First-principles data

SiO2 on Si(110), O atom (bonded to 1 B at 1.36 Å and 1 Si at 1.63 Å with an angle of 141°; bonded to the added B; 1.7 Å into the amorphous SiO2 from the interface) at a Si dangling bond (backed by two O and one Si) with B in place of the Si (charge 0; 1.0 Å into the amorphous SiO2 from the interface) in a stack; HSE06 ΔSCF (remark: atoms' shifts narrowly missed their lab check; one small model of the interface); O 1s BE shift vs. the same atom without the defect 0.36 eV
c-diindium trioxide, carbon–molybdenum defect pair (C_O–Mo_In), charge +3, on the In site with 6 O at 2.18 Å, atom: O with 1 C at 1.34 Å and 2 In at 2.19 to 2.45 Å, 1.3 Å from the defect; PBEsol ΔSCF on r²SCAN geometries (remark: such values missed their lab check; less sure, as charge may have moved towards the hole); O 1s core-level binding energy shift from the defect-free crystal 3.15 eV
In-Ga-Zn oxide (amorphous, 2:1:1 metal atomic ratio), O atom (of those within 4 Å) whose 1s level changes most at an O vacancy (charge 0); HSE06 ΔSCF on r²SCAN geometries (remark: not checked against measurements; a learned potential made the glass; some sites may ionize in a larger cell; some sites include a lasting rearrangement of the glass); site-averaged O 1s CLS in 3-fold indium coordination (3 sites, site BE minus mean O BE in the defect-free film) -0.32 eV; mean O 1s binding-energy shift of the 3 sites coordinated by 3 In and 1 Zn, referenced to the mean for O in the defect-free film -0.12 eV; site-averaged O 1s CLS in 4-fold indium coordination (3 sites, site BE minus mean O BE in the defect-free film) 0.09 eV; average O 1s binding energy shift of the 3 O atoms coordinated by 1 In, 1 Ga and 2 Zn, with respect to the O average in the defect-free film 0.12 eV
amorphous In-Ga-Zn oxide (In:Ga:Zn = 1:3:2), O atom (neighbours Ga at 1.85 Å (which has 4 O), Ga at 1.90 Å (4 O), Zn at 1.92 Å (4 O); 2.28 Å from the defect) at an O vacancy (charge 0; the missing O was bonded to 1 In, 1 Ga and 2 Zn; nearest metals In at 1.5 Å, Zn at 1.8 Å, Ga at 2.0 Å, Zn at 2.5 Å and Ga at 3.6 Å); HSE06 ΔSCF on r²SCAN geometries (remark: not checked against measurements; a learned potential made the glass); O 1s core-level shift (CLS) from the mean O binding energy in the pristine film 0.12 eV
amorphous gallium-zinc oxide (1:5 Ga:Zn), O atom (neighbours Ga at 1.86 Å (which has 4 O), Zn at 2.00 Å (4 O), Zn at 2.01 Å (2 O), Zn at 2.31 Å (4 O); 2.87 Å from the defect) at an O vacancy with one H 2.3 Å away (charge -1; as H on metal; the missing O was bonded to 1 Ga and 3 Zn; the metals nearest to the vacant site are Zn at 1.3 Å, Ga at 1.5 Å, Zn at 2.0 Å, Zn at 2.4 Å and Zn at 3.5 Å); r²SCAN ΔSCF (remark: not checked against measurements; a learned potential made the glass; metals trap two of the electrons, and in HSE06 such forms are almost never as stable as charge +1; without the cell's charged background, about 0.2 eV higher per unit of positive charge); O 1s core-level shift (CLS) from the mean O binding energy in the pristine film 0.24 eV
amorphous indium-zinc oxide (1:1 In:Zn), O atom (neighbours In at 2.10 Å (which has 6 O), In at 2.14 Å (5 O), In at 2.15 Å (6 O); 2.86 Å from the defect) at interstitial H (charge -1; as H on metal; nearest metals Zn at 1.6 Å, In at 1.9 Å, Zn at 2.2 Å, In at 3.2 Å and In at 3.2 Å); r²SCAN ΔSCF (remark: not checked against measurements; a learned potential made the glass; usually not the lowest form at this charge; without the cell's charged background, about 0.2 eV higher per unit of positive charge); O 1s core-level shift (CLS) from the mean O binding energy in the pristine film -0.40 eV
amorphous In-Ga oxide (In:Ga = 1:5), O atom (neighbours Ga at 1.83 Å (which has 4 O), Ga at 1.89 Å (4 O), In at 2.18 Å (4 O); 3.29 Å from the defect) at interstitial H (charge -1; as H on metal; nearest metals In at 1.8 Å, Ga at 2.5 Å, Ga at 2.7 Å, Ga at 2.9 Å and Ga at 3.0 Å); LAK ΔSCF on r²SCAN geometries (remark: not checked against measurements; a learned potential made the glass; usually not the lowest form at this charge; without the cell's charged background, about 0.2 eV higher per unit of positive charge); O 1s core-level shift (CLS) from the mean O binding energy in the pristine film -0.20 eV
In-Ga-Zn oxide (amorphous, 1:4:1 metal atomic ratio), O atom (of a hydroxyl; neighbours Zn at 1.92 Å (which has 3 O), Zn at 2.06 Å (4 O), Ga at 2.22 Å (6 O); H at 0.968 Å; 0.97 Å from the defect) at an O vacancy holding two H (charge +2; as one H on metal and a hydroxyl; the missing O was bonded to 1 In, 1 Ga and 2 Zn; nearest metals Zn at 1.9 Å, Zn at 2.0 Å, Ga at 2.2 Å, In at 2.4 Å and Ga at 3.5 Å); LAK ΔSCF on r²SCAN geometries (remark: a learned potential made the glass; the structure isn't a minimum in HSE06; without the cell's charged background, about 0.2 eV higher per unit of positive charge); O 1s core-level shift (CLS) from the mean O binding energy in the pristine film 1.65 eV
amorphous indium-zinc oxide (5:1 In:Zn), O atom (neighbours In at 2.05 Å (which has 5 O), In at 2.06 Å (5 O), In at 2.13 Å (6 O)), non-defective cell, melt-quench realization 3; r²SCAN ΔSCF (remark: not checked against measurements; a learned potential made the glass); O 1s core-level shift (CLS) from the mean O binding energy in the pristine film -0.32 eV
In-Ga-Zn oxide (amorphous, 5:1:3 metal atomic ratio), hydroxyl's O at an O vacancy holding two H (charge +2); HSE06 ΔSCF on r²SCAN geometries (remark: a learned potential made the glass; without the cell's charged background, about 0.2 eV higher per unit of positive charge; some sites include a lasting rearrangement of the glass); O 1s ⟨ΔEb⟩ over 6 sites (zero at the mean O binding energy of the film without defects) 1.41 eV; lowest of 6 site-resolved oxygen 1s binding-energy shifts, with the oxygen mean in the defect-free film taken as zero 0.98 eV; O 1s chemical shift with respect to the average O 1s binding energy in the defect-free film, highest of 6 sites 1.68 eV; site-averaged O 1s CLS in 3-fold indium coordination (3 sites, site BE minus mean O BE in the defect-free film) 1.26 eV; mean O 1s binding-energy shift of the 3 sites coordinated by 1 In and 2 Zn, referenced to the mean for O in the defect-free film 1.57 eV
In-Ga-Zn oxide (amorphous, 2:1:2 metal atomic ratio), random atom, defect-free; r²SCAN ΔSCF (remark: not checked against measurements; a learned potential made the glass); mean O 1s binding-energy shift of the 3 sites coordinated by 2 In and 2 Ga, referenced to the mean for O in the defect-free film 0.24 eV; average O 1s binding energy shift of the 5 O atoms coordinated by 2 In, 1 Ga and 1 Zn, with respect to the O average in the defect-free film 0.10 eV; mean O 1s binding-energy shift of the 8 sites coordinated by 2 In and 2 Zn, referenced to the mean for O in the defect-free film -0.09 eV; mean O 1s binding-energy shift of the 7 sites coordinated by 3 In and 1 Zn, referenced to the mean for O in the defect-free film -0.07 eV; average O 1s binding energy shift of the 6 O atoms coordinated by 1 In, 1 Ga and 1 Zn, with respect to the O average in the defect-free film -0.15 eV; average O 1s binding energy shift of the 3 O atoms coordinated by 1 In, 1 Ga and 2 Zn, with respect to the O average in the defect-free film 0.14 eV
amorphous Ga-Zn oxide (Ga:Zn = 2:1), O atom (neighbours Zn at 1.92 Å (which has 4 O), Zn at 2.00 Å (4 O), Ga at 2.04 Å (5 O), Ga at 2.05 Å (5 O); 3.74 Å from the defect) at interstitial H (charge -1; as H on metal; nearest metals Ga at 1.5 Å, Ga at 2.6 Å, Ga at 2.8 Å, Ga at 3.1 Å and Zn at 3.1 Å); r²SCAN ΔSCF (remark: not checked against measurements; a learned potential made the glass; usually not the lowest form at this charge; includes a lasting rearrangement of the glass; without the cell's charged background, about 0.2 eV higher per unit of positive charge); O 1s core-level shift (CLS) from the mean O binding energy in the pristine film -0.25 eV